Computed values

| formula | space group | system | theory | formation energy [eV] |
|---|---|---|---|---|
| NaAgSe | P4/nmm, #129 | neutral Na-site vacancy, 24-atom supercell, elemental reference states | PET-MAD-S 1.6 (machine-learned potential) | 2.43 |